- Si, hydrogen in an interstitial position complexed with a monovacancy, charge -1, spin 1, about C3v symmetry, nucleus: Si with 4 Si at 2.36 Å, 3.95 Å from the atom with the most spin, mean of 3 alike: DD-PBE0 on HSE06 geometries (remark: the ground state is unsure) Voronoi atomic spin population ρ 0.024 electrons